Simulation summary

tetragonal K₂SbO₃F (space group I4mm)
functional: HLE16
calculated energy band gap: 0.96 eV